crystal & symmetry & theory & average distance from the Ir site to its 6 nearest neighbors [angstrom] \\
\hline
IrSnTe & No. 14 & r2SCAN & 2.664 \\